First-principles data

1. ordered Al0.75In0.25Sb (Pm-3m): DFT (PBEsol) calculated band gap 0.00 eV
2. KNaH2 (P4/mmm): PBE0@PBE calculated band gap 4.18 eV
3. SnPtS2Se2 (Pm), sheet, 1 layer: optB88-vdW calculated band gap 0.83 eV
4. Nb3B2 (P4/mbm): r2SCAN meta-GGA calculated band gap 0.00 eV [observed: band gap = 0 eV (metallic, no gap)]
5. 2H-SiC (11-20) (P63mc), hydrogen-terminated film, 9.2 Å thick: HSE06@PBE calculated band gap 3.82 eV [observed: bulk SiC (2H, P63mc): band gap = 3.2 eV]
6. Ba2HfO4 (001) (I4/mmm), 20.3 Å thick layer: HSE06@PBE calculated band gap 4.00 eV
7. zinc-blende Si0.5Ge0.5: DFT (PBE) calculated band gap 0.61 eV [observed: Si0.5Ge0.5 (alloy, amorphous): optical gap = 1.43 eV (film, hydrogenated a-Si,Ge:H, about 50 at.% Ge, magnetron sputtered, Tauc plot)]
8. NiZn, thin film exposing the (110) face, thickness ≈ 8 Å, Hg substituted for the outermost Zn: MS2 calculated band gap 0.00 eV
9. Mo2Te3S (Cm), sheet, 2 layers: HSE06@PBE calculated band gap 1.17 eV
10. ordered TiCl1.5Br1.5 (Cm): optB88-vdW calculated band gap 0.00 eV
11. MgHgSeTe (Cm): optB88-vdW (remark: doubtful: the gap is so narrow that the bands may be crossed or inverted) calculated band gap 0.12 eV
12. Al2NP (11-20) (P3m1), 8.7 Å thick layer: DFT (PBE) calculated band gap 1.12 eV